{"compound": "CaPdPO6", "space_group": "P312", "system": "on the lattice of BaPdPO6", "method": "r²SCAN+rVV10", "remark": "doubtful: the average over energy may be far from the value at the Fermi level itself, and can even change the other way", "density of states within about 0.2 eV of the Fermi level [states/eV per atom]": 0.608}
{"compound": "Ru3CuAl2", "space_group": "P3m1, no. 156", "method": "r²SCAN+rVV10", "remark": "doubtful: it includes the strain energy of another functional's geometry", "energy of formation [eV per atom]": -0.12}
{"compound": "Ba3Mg4Zn2Sb6", "space_group": "P31m", "system": "-2.4% uniaxial strain along [11-20]", "method": "r²SCAN", "volume [Å³ per atom]": 31.0}
{"compound": "Ag2GeSiTe4", "space_group": "Fmm2", "system": "+2% uniaxial strain along [001]", "method": "PET-OMat-S (machine-learned potential)", "energy relative to the unstrained cell [meV/atom]": 0.776, "uniaxial stress, positive in tension [GPa]": 0.404}
{"compound": "AgCd2GaO4", "space_group": "Ama2, no. 40", "method": "SCAN+rVV10", "remark": "doubtful: it includes the strain energy of another functional's geometry", "energy relative to the I-42m order [meV/atom]": 44.49}
{"compound": "Ti4NiAg", "space_group": "P4/mmm, no. 123", "method": "HSE", "energy of formation [eV per atom]": -0.16}
{"compound": "YGaSn", "space_group": "P6/mmm, no. 191", "method": "r²SCAN", "density of states within about 0.2 eV of the Fermi level [states/eV per atom]": 0.417}
{"compound": "Sr2Te3", "space_group": "P-1, no. 2", "method": "r²SCAN", "mean electron mass [electron masses]": 0.22}
{"compound": "LaMnSiN", "space_group": "P4/nmm", "system": "spins ferromagnetic", "method": "HSE", "remark": "doubtful: it includes the strain energy of another functional's geometry", "energy of formation [eV per atom]": -0.73}
{"compound": "TaNbRu2Ir4", "space_group": "Pmm2", "method": "r²SCAN", "volume [Å³ per atom]": 14.8}
{"compound": "CoPd", "space_group": "Pmma, no. 51", "method": "rMS-RPBEl", "net moment [μB per atom]": 1.16, "measured": "CoPd (phase not stated): saturation moment per atom 1.16 μB"}
{"compound": "AuAg2Sn4", "space_group": "C2/m, no. 12", "system": "biaxial ε_∥ = -1.5%, (001) plane", "method": "GAM", "density of states within about 0.2 eV of the Fermi level [states/eV per atom]": 0.380}